Computed values

YScPd(10-10) surface (P-62m), film thickness 18.3 Å
functional: r2SCAN+SOC
density of states N(E) averaged over approximately EF ± 0.2 eV: 1.122 states/eV per atom

In2SbSe (P4/mmm)
functional: BEEF-vdW
density of states N(E) averaged over approximately EF ± 0.2 eV: 0.337 states/eV per atom
⟨vF⟩: 9.247 10⁵ m/s

Y4Sc3(100) surface (I4/mmm), film thickness 8.5 Å
functional: r2SCAN meta-GGA
density of states N(E) averaged over approximately EF ± 0.2 eV: 1.578 states/eV per atom

CaMgIn(10-10) surface (P-62m), film thickness 20.7 Å
functional: vdW-DF2
remark: doubtful
density of states N(E) averaged over approximately EF ± 0.2 eV: 0.621 states/eV per atom

Sr4Au2N (I4/mmm), (100) surface, 7.6 Å film
functional: HSE06 hybrid DFT
remark: doubtful
density of states N(E) averaged over approximately EF ± 0.2 eV: 0.465 states/eV per atom

CaRuP, (100) film, about 12 Å thick (on the ordered crystal's own axes), with La for the outermost Ca
functional: r2SCAN meta-GGA
density of states N(E) averaged over approximately EF ± 0.2 eV: 0.506 states/eV per atom

MgAl2B6, (10-10) film, about 14 Å thick ({11-20} on the underlying hexagonal axes), with Ga for the outermost Al
functional: GGA-PBEsol
density of states N(E) averaged over approximately EF ± 0.2 eV: 0.176 states/eV per atom

TbPt2In (P63/mmc)
functional: HSE06 hybrid DFT
density of states N(E) averaged over approximately EF ± 0.2 eV: 0.436 states/eV per atom
spin polarization around the Fermi energy: 5.53 %
maximum site-projected spin moment: 6.073 μ_B

BaYBi (I4/mmm), (100) surface, 7.3 Å film
functional: r2SCAN meta-GGA
density of states N(E) averaged over approximately EF ± 0.2 eV: 1.062 states/eV per atom

Mn2Co(001) surface (I41/amd), film thickness 5.2 Å
functional: HISS
remark: not the ground state
density of states N(E) averaged over approximately EF ± 0.2 eV: 0.234 states/eV per atom
spin polarization around the Fermi energy: 25.05 %
maximum site-projected spin moment: 4.022 μ_B

Sc3PdO (Cmcm)
functional: HSE06 hybrid DFT
density of states N(E) averaged over approximately EF ± 0.2 eV: 0.639 states/eV per atom

LaPdAuGe2, slab model of the (100) surface, ≈9-Å-thick layer with the outermost Au substituted by Ag, indices in the ordered crystal's lattice basis
functional: GGA-PBEsol
density of states N(E) averaged over approximately EF ± 0.2 eV: 0.617 states/eV per atom

PdPtGe (P4/nmm), (100) surface, 9.6 Å film
functional: MS-B86bl
remark: doubtful
density of states N(E) averaged over approximately EF ± 0.2 eV: 0.380 states/eV per atom

ScZrZn2(110) surface (P4/mmm), film thickness 9.2 Å
functional: r2SCAN meta-GGA
density of states N(E) averaged over approximately EF ± 0.2 eV: 0.832 states/eV per atom

ScHfZn2(110) surface (P4/mmm), film thickness 4.6 Å
functional: GGA-PBEsol
density of states N(E) averaged over approximately EF ± 0.2 eV: 1.342 states/eV per atom

Zr3Ru2Si4(010) surface (C2/m), film thickness 8.0 Å
functional: r2SCAN meta-GGA
density of states N(E) averaged over approximately EF ± 0.2 eV: 0.659 states/eV per atom

Nb4SbSe8(001) surface (F-43m), film thickness 10.6 Å
functional: vdW-DF2
density of states N(E) averaged over approximately EF ± 0.2 eV: 0.493 states/eV per atom

Zr3GeO (Cmcm), (100) surface, 5.3 Å film
functional: HSE06 hybrid DFT
density of states N(E) averaged over approximately EF ± 0.2 eV: 0.389 states/eV per atom

La2Cu2Ga(100) surface (Immm), film thickness 8.6 Å
functional: HSE06 hybrid DFT
density of states N(E) averaged over approximately EF ± 0.2 eV: 0.580 states/eV per atom

WC-type hafnium monosulfide(11-20) surface (P-6m2), film thickness 11.7 Å
functional: DFT-LDA
density of states N(E) averaged over approximately EF ± 0.2 eV: 0.676 states/eV per atom

Hf2Zn3, (001) film, about 8 Å thick
functional: r2SCAN meta-GGA
density of states N(E) averaged over approximately EF ± 0.2 eV: 0.960 states/eV per atom

Nb4W3(010) surface (Cm), film thickness 8.0 Å
functional: r2SCAN meta-GGA
density of states N(E) averaged over approximately EF ± 0.2 eV: 0.923 states/eV per atom

TiTaNbMo6 (Fmm2)
functional: r2SCAN meta-GGA
density of states N(E) averaged over approximately EF ± 0.2 eV: 0.652 states/eV per atom

nickel selenide(001) surface (P42/mnm), film thickness 10.7 Å
functional: DFT-LDA
density of states N(E) averaged over approximately EF ± 0.2 eV: 0.819 states/eV per atom

BaLaPd2Sb2(11-20) surface (P-3m1), film thickness 6.8 Å
functional: HSE06 hybrid DFT
density of states N(E) averaged over approximately EF ± 0.2 eV: 0.622 states/eV per atom

NbRu2Fe(110) surface (P4/mmm), film thickness 11.0 Å
functional: r2SCAN meta-GGA
density of states N(E) averaged over approximately EF ± 0.2 eV: 0.606 states/eV per atom
spin polarization around the Fermi energy: -1.58 %
maximum site-projected spin moment: 3.441 μ_B

Au2Cu (I4/mmm)
functional: r2SCAN meta-GGA
density of states N(E) averaged over approximately EF ± 0.2 eV: 0.256 states/eV per atom
⟨vF⟩: 11.07 10⁵ m/s

Ca4SnP(101) surface (P4/mmm), film thickness 8.2 Å
functional: GGA-PBEsol
density of states N(E) averaged over approximately EF ± 0.2 eV: 0.454 states/eV per atom

LaPd8In2 (P-1), (010) surface, 12.3 Å film
functional: r2SCAN+SOC
density of states N(E) averaged over approximately EF ± 0.2 eV: 0.391 states/eV per atom

LiDySe2 (R-3m)
functional: EV93
density of states N(E) averaged over approximately EF ± 0.2 eV: 1.136 states/eV per atom
⟨vF⟩: 0.667 10⁵ m/s
spin polarization around the Fermi energy: -96.44 %
maximum site-projected spin moment: 4.718 μ_B

TaMo8 (I4/mmm), (110) surface, 20.0 Å film
functional: r2SCAN meta-GGA
density of states N(E) averaged over approximately EF ± 0.2 eV: 0.632 states/eV per atom

YNiGe2(001) surface (Cmcm), film thickness 6.2 Å
functional: HSE03
density of states N(E) averaged over approximately EF ± 0.2 eV: 0.666 states/eV per atom